Computed values

The point defect Ga_Zn in ordered Mg₂.₅Zn₀.₅Ag (Pbam) (substituted fraction x = 1/4) was studied in PBEsol, where its DOS near E_F (about ±0.4 eV) equals 0.294 states/eV per atom.
The (100) facet of Ag₄Sr (I4/mmm) (8.6-Å-thick slab) was studied in r2SCAN+SOC, where its work function equals 3.32 eV.
Within r²SCAN, a neutral As-on-Ge antisite (site 3 of 3) in La2Pd4Ge3As (P4mm) (30-atom cell) is found to have a DOS near E_F (about ±0.4 eV) of 0.467 states/eV per atom.
The point defect P_Se (site 1 of 3) in ordered Cd₀.₂₅Hg₀.₇₅Se (Pmn2₁) (substituted fraction x = 1/16) was studied in r²SCAN, where its lattice parameter a equals 8.681 Å, its lattice constant b equals 7.517 Å, its lattice parameter c equals 7.126 Å, its avg. dopant–NN distance (4 neighbors) equals 2.467 Å and its per-atom volume change ΔV/V_0 equals -1.248 %.
Within vdW-DF2, a (001) film of Ca3Mg2In2 (about 10 Å thick (on the ordered crystal's own axes)) is found to have a DOS near E_F (about ±0.2 eV) of 0.707 states/eV per atom.
Within r²SCAN, PdPt₄Co (P4/mmm) is found to have an average volume per atom of 14.6 Å^3/atom.
Within r²SCAN, the point defect Au_Ag× in AgAu₄Pt (Cmmm) (36-atom supercell) is found to have a mean outward NN displacement Δr around the defect of 0.005 Å and a maximum atomic displacement in the host lattice of 0.017 Å.
Within M06-SX, Sb substituting for P (site 1 of 2) in Al3PAs2 (Pm) (1 in 8) is found to have a calculated maximum gap around the Fermi energy of 2.096 eV and a calculated HOMO-LUMO gap of 2.096 eV.
Within r2SCAN+rVV10, Ti3Ni2Si4 (C2/m) is found to have a calculated energy band gap of 0.00 eV.
Within GAM, Ti₃As (I4̄) is found to have a DOS near E_F (about ±0.4 eV) of 0.900 states/eV per atom.
Within r²SCAN, the point defect Oᵢ× in ordered In₀.₆Ga₀.₄Sb (Cm) (30-atom supercell) is found to have a calculated maximum gap around the Fermi energy of 0.235 eV and a calculated HOMO-LUMO gap of 0.235 eV.
Within r²SCAN, CuPt₂Co (I4/mmm) is found to have a lattice parameter a of 3.857 Å, a lattice parameter c of 7.240 Å, a mass density of 15.81 g/cm³, a mean NN distance of 2.645 Å and a shortest nearest-neighbor distance of 2.645 Å.